DFT results

r²SCAN run on Au2SnTiTe4 [Fmm2] finished: a-axis lattice constant = 8.950 angstrom, b-axis length = 9.595 angstrom, c-axis length = 12.22 angstrom, crystallographic density Dx = 6.780 g/cm3, average nearest-neighbor distance = 2.699 angstrom, mean interatomic distance between gold and its 4 nearest neighbouring atoms = 2.762 angstrom
DFT-LDA run on In4TlI5 [C2/m], V_In^{0} defect (site 2 of 2), 30-atom host supercell, chemical potentials taken from the elemental phases (remark: doubtful: it includes the strain energy of another functional's geometry) finished: E_f = 0.7 eV
r2SCAN+SOC run on ZnAuSrSi2 (100) [I-4m2], 4.3 Å slab finished: average DOS within approximately ±0.2 eV of the Fermi level = 0.300 states/eV per atom
Stillinger-Weber (force field) run on CdZn2STeSe [Cm] finished: Voigt–Reuss–Hill shear modulus = 33.95 GPa, Young's modulus E in the Hill approximation = 87.59 GPa, highest Γ-point phonon frequency of the simulation cell = 417.7 cm^-1, CdZn2STe2–CdZn2SSe2 mixing energy (P3m1 endmembers as reference) = 4.752 meV/atom, Hill-averaged Poisson ratio = 0.290, isotropic aggregate VP = 4.673 km/s